clean Mo(110), surface Mo atom (bonded to 10 Mo, and to 3 C of the adsorbate; 0.1 Å above the adsorbate-free surface's top heavy atom) beside reacted hexafluorobutadiene (split into C4F4 (on Mo) and 2 × F (on Mo)), 0.89 nm⁻² coverage by r2SCAN on r2SCAN+rVV10 geometries (remark: other products may be lower) => ground-state Bader charge of Mo 0.35 e, Bader charge of Mo with the core hole (hole charge included) -0.11 e